Computed values

With LDA + Kubo-Greenwood on PBEsol geometries, we obtain for randomly distributed Al vacancies in trititanium aluminide (P6$_3$/mmc) (Al-site fraction 25%, overall site fraction 6.2/100, no phonons, direction-averaged) (remark: unreliable and perhaps mostly an artifact, as the method gives even the perfect crystal a sizable resistivity; the host has few or slow carriers, so it may be off severalfold; the lattice partly rebuilt itself on relaxing; a cell changed shape, which a film might not allow; not fully relaxed) a residual electrical resistivity of 150 μΩ·cm and a ρ$_{res}$/c (c = defect concentration) of 24 μΩ cm per % of sites.
Calculations on iridium impurity atoms dissolved in ScAl (Pm$\bar{3}$m) (chemical potentials bounded by the elemental phases or spontaneous vacancy formation, competing compounds not considered) with PBEsol on r2SCAN geometries (remark: the same calculation in r2SCAN missed its lab check; this route is in doubt) yield an activation energy for Al-vacancy-mediated diffusion at equilibrium under Sc-rich conditions, referenced to the most stable site of 3.02 eV and an equilibrium activation energy for diffusion by the Al vacancy mechanism, relative to its most stable site (Al-rich limit) of 3.96 eV.
Calculations on an O atom (bonded to 1 Ga and 2 Zn; 3.86 Å from the defect) at interstitial H (charge -1; as a hydroxyl; nearest metals Zn at 2.4 Å, Zn at 2.4 Å, Ga at 2.5 Å, Zn at 2.9 Å and Zn at 3.1 Å) in gallium zinc oxide (amorphous, 1 Ga per 2 Zn) with HSE06 on r2SCAN geometries (remark: such values missed their lab check; a learned potential made the glass; metals trap two of the electrons, and in HSE06 such forms are almost never as stable as charge +1; includes a lasting rearrangement of the glass) yield a ¹⁷O NMR quadrupolar coupling parameter C_Q of 4.81 MHz.
Calculations on an extra Ru atom in amorphous SiBCN with 8% H (charge +1, Fermi level at mid-gap, mean over cells' lowest sites) with r²SCAN (remark: not checked against measurements; the glass is a bond-switching model; the guest binds to a flaw of the glass in some cells; the glass settled further in some cells; charge or spin leaves the guest in some cells) yield a solution energy relative to bulk Ru of 1.90 eV.
With RPBE on r2SCAN geometries, we obtain for Nb migration by the vacancy mechanism in VN (P-6m2) (on V's site, paired with a vacancy of V) (remark: the same calculation in r2SCAN missed its lab check) an E$_a$ for diffusion at constant c$_v$ of 2.28 eV.
Calculations on Mn on Al's site in zinc-blende AlAs (F-43m) (in its lowest form at each charge) with r²SCAN (remark: not checked against measurements) yield a (0/+1) CTL above the VBM of 0.03 eV, a rate of change with pressure of E$_T$ − E$_V$ for the (+1/0) level of 5 meV/GPa and a pressure coefficient of the energy separation from the (+1/0) level up to the CBM of -25 meV/GPa.
Calculations on the conversion of [Ge(OH)$_5$]⁻ by C$_2$H$_5$NO$_2$ into [Ge(C$_2$H$_3$NO$_2$)(OH)$_3$]⁻ plus 2 H$_2$O in aqueous solution (ligand, in any protonation state: acetohydroxamate) with PBE0-D3(BJ)/SMD//B3LYP-D4 with no outer waters (remark: not checked against measurements, and ωB97M-V/SMD's mean absolute error on binding constants is 9.3 log units) yield a base-10 logarithm of the equilibrium constant at 25 °C of 5.9.
With GGA-PBEsol, we obtain for a single Mn adatom on α-cristobalite SiO2(101) with 4.9 F per nm² (unreacted with the surface) (remark: the same calculation in r2SCAN+rVV10 missed its lab check) a binding energy relative to the free atom (positive = bound) of 0.06 eV.
With CCSD(T)//ωB97X-D3(BJ), we obtain for the gas-phase dissociative electron attachment e⁻ + NbEtCl4 → NbEtCl3 + Cl⁻ (remark: not checked against measurements; some of this molecule's thresholds have a large triples correction) a thermochemical onset at 0 K of -0.32 eV.
With DD-PBE0 on HSE06 geometries, we obtain for a defect pair of carbon replacing aluminum and gallium replacing aluminum in alpha-aluminum(III) oxide (R$\bar{3}$c) (charge +2, spin 1/2, about C1 symmetry, nucleus: O with 3 Al at 1.86 to 2.02 Å, with the most spin) a ¹⁷O A$_{iso}$ of -58.0 MHz, an anisotropic ¹⁷O hyperfine coupling constant b (A∥ = a + 2b) of -125 MHz, a C$_Q$(¹⁷O) of -13.3 MHz and a ∫(ρ↑ − ρ↓) dV over the atom's Voronoi cell of 0.803 electrons.
Calculations on an ordered monolayer of the silanetriol C12H28O3Si (O-H* + R-Si(OH)3 → O-Si(OH)2R* + H2O, R = dodecyl) on Si(111), with one OH on each top Si atom (3.91 molecules per nm², 2 per cell) with BEEF-vdW on rev-vdW-DF2 geometries (remark: this kind of calculation missed its lab check; such changes were mostly too negative; the silanes aren't cross-linked) yield a Φ$_{coated}$ − Φ$_{uncoated}$ (step in E$_{vac}$ at zero band bending) of 0.58 eV.
Calculations on gaseous Pd(NH2)(hfac) (name: amido(hexafluoroacetylacetonato)palladium) with B2GP-PLYP-D3(BJ)//ωB97X-D3(BJ) yield a singlet-to-triplet electronic energy change of 0.39 eV.
With rev-vdW-DF2, we obtain for BiBr$_3$(s) → BiBr$_3$(g) (layer lattice, sp. gr. C2/m, primitive-cell Z = 2) (remark: this method missed its lab check on differences between like compounds; probably too high, as the crystal has no thermal expansion or disorder) an entropy change from crystal to vapour at 298 K and a pressure of 1 bar of 182 J/(mol K).
With PBEsol on r2SCAN geometries, we obtain for vacancy-assisted platinum migration in rhodium monosilicide (Pnma) (Rh-site species + V_Rh pair, cell setting with b < a < c) (remark: not checked against measurements) a vacancy–solute binding energy, positive for attraction of 0.23 eV.
Calculations on the reaction Al-N-H* + SiH2I2 → Al-N-SiH2I* + HI (next cycle's ligand exchange; following N-H* + AlMe3 → N-AlMe2* + CH4 and then N-AlMe2* + NH3 → N-AlMe(NH2)* + CH4 and then N-AlMe(NH2)* + NH3 → N-Al(NH2)2* + CH4; the grafted Al is bonded to one N and two NH2 of the surface) on β-Si3N4(0001) with 6.0 NH2 and 6.0 NH per nm² (1.50 nm² cell) with r2SCAN+rVV10 (remark: not checked against measurements) yield an adsorption energy prior to reaction (negative values indicate binding) of -1.69 eV, a reaction energy after byproduct desorption, relative to the separated reactants of -0.25 eV, a reaction energy ΔE at the best site sampled, with reactants and products at infinite separation of -0.37 eV, a ΔE$_{rxn}$ from separated reactants to products still adsorbed on the surface of -1.56 eV and a desorption energy of the gas-phase product of 1.31 eV.
Calculations on the reaction Ge-S + NH3 → Ge-NH2 + H-S of one molecule with one Ge-S bond in GeS$_2$ with an amorphous structure (for one 2.14 Å Ge–S bond chosen for its low-energy transition state, attacked Ge coordinated by 3 S, leaving S by 2 Ge, Ge–S–Ge angle 100°) with r2SCAN+rVV10 (remark: this method missed its lab check on reaction energies; a learned potential made the glass; the attacked bond doesn't fully break) yield a ΔE$_r$ with respect to the isolated gas molecule and the empty glass host (exothermic if < 0) of -0.67 eV.
With r²SCAN, we obtain for an O atom (bonded to 3 In and 1 Zn; 3.58 Å from the defect) at interstitial H (charge -1; as H on metal; nearest metals Zn at 1.9 Å, In at 1.9 Å, Zn at 1.9 Å, Zn at 3.2 Å and Zn at 3.2 Å) in indium zinc oxide (amorphous, 1 In per 2 Zn) (remark: such values missed their lab check; a learned potential made the glass; usually not the lowest form at this charge; includes a lasting rearrangement of the glass) a ¹⁷O NMR quadrupolar coupling parameter C_Q of -2.43 MHz and an asymmetry parameter η of the electric field gradient tensor of 0.21.
With B3LYP-D4/C-PCM, we obtain for the first transition state in the aqueous cleavage of the Si-O bond of Si(OH)3-OB(OH)2 (a cluster model of borosilicate glass) by HF with H3PO4 (3 further explicit waters, etchant at 1 mol/L, its parts already together, associative path; at this point: Si-F forms and 2 H transfers) a Si–O distance to the leaving group of 1.620 Å, an imag. freq. (abs. value) of 271 cm-1, a Si-F distance (forming bond) of 2.293 Å and an angle between the incoming and leaving groups at the reaction center of 84 degrees.
Calculations on nickel replacing scandium in cubic scandium sesquioxide (Wyckoff 8a site, 6-fold coordinated by O, mean neighbour distance 2.12 Å) with HSE06 yield a nearest-neighbour distance d$_{NN}$ of Ni (neighbour: O), charge -1 of 2.14 Å, a distance of the Ni atom from the lattice site, charge -1 of 0.00 Å, a nearest-neighbour distance d$_{NN}$ of Ni (neighbour: O), charge -2 of 1.99 Å and a distance of the Ni atom from the lattice site, charge -2 of 0.87 Å.
Calculations on the reaction Al(CH3)2Cl2* + NiCl* → Al(CH3)Cl2* + Ni(CH3)Cl* on Al-terminated Ni2Al3(10-11) with rev-vdW-DF2 (remark: the saddle is only one stage's, and another may be higher; DFT didn't follow the whole path) yield a transition-state Al–C bond length for the bond being broken of 1.96 Å, a C-Ni bond length in the transition state (forming bond) of 3.30 Å, an imaginary frequency of the transition state (magnitude, rigid slab) of 31 cm-1, a total net Bader charge of the adsorbed species in the TS geometry of -3.07 e and a ZPVE correction to the forward barrier height of -0.01 eV.
Calculations on the sublimation 1/3 Ga3(CH2SiMe3)6(N3)3(s) → GaC8H22N3Si2(g) (CH2SiMe3 has SMILES C[Si](C)(C)[CH2-]) (molecular crystal, space group P-1, 2 formula units per primitive cell) with r2SCAN-D4//rev-vdW-DF2 (remark: the same calculation in rev-vdW-DF2 missed its lab check on differences between like compounds) yield a static sublimation energy without vibrational contributions of 147.5 kJ/mol and an enthalpy of sublimation at 298 K, estimated as the static sublimation energy minus 2RT of 142.5 kJ/mol.
With GGA-PBEsol, we obtain for Mo at the coincidence interface of W(001) with TiN(001) (one solute atom per 0.80 nm², matched at 8:9 surface cells, rotated by 45°, TiN strained by -0.2% and -0.2%) (remark: the same calculation in r2SCAN missed its lab check; an idealized interface, with no sites tried inside the TiN) a Rice-Wang embrittlement energy per solute atom, signed negative for embrittlers and positive for cohesion enhancers, solute ending up on the W fracture surface of -0.30 eV.
Calculations on the first transition state in the aqueous cleavage of the In-O bond of In(OH)2(H2O)-OSi(OH)3 (a cluster model of a silicate of In) by HF (3 further explicit waters, etchant at 1 mol/L, a path on which the metal first binds the new group; at this point: In-F forms) with B3LYP-D4/C-PCM yield an imag. freq. (abs. value) of 99 cm-1.
Calculations on a copper interstitial defect in cubic gallium(III) antimonide (N$_{defect}$ = 1e20 cm^-3, charge state +1, free-carrier scattering omitted) with PBEsol (partly with r2SCAN force constants) + T-matrix and Boltzmann transport (remark: the same calculation in r2SCAN missed its lab check on dopants that give free carriers; the defect's scattering is probably a little low; the host's gap nearly or wholly closes in this functional) yield a phonon thermal conductivity degradation (T = 300 K) of 37 % and a 300 K thermal resistivity rise due to defects of 20 m K/kW.